hexagonal tantalum disilicide in P6222, no. 180, random distribution of Si on the Ta sublattice, Ta-site fraction 17%, overall site fraction 5.8/100, no phonons, direction-averaged by PBEsol + Kubo-Greenwood (remark: not checked against measurements; many defects may have changed form on relaxing) → electrical resistivity in the T → 0 limit 162 uOhm cm, ρ_res/c (c = defect concentration) 28 μΩ cm per % of sites